Calculated properties

RbMg3ZnPAs2 (Pmm2) was studied in SCAN0, where its theoretical Eg^dir equals 2.709 eV.